{"formula": "rhombohedral ordered Hg0.2Zn0.8Te", "sg": "#160", "case": "under an applied pressure of 0.5 GPa", "xc": "Stillinger-Weber (force field)", "frequency of the lowest Γ-point optical mode (negative values denote imaginary frequencies) [cm⁻¹]": 27.08}